We ran DFT (r2SCAN) on BiPO4 (103) (I41/a) and found that its surface energy is 0.7 J/m2.
We ran r²SCAN+rVV10 on Au3RuP3 (P-1) and found that its formation energy is -0.3 eV/atom.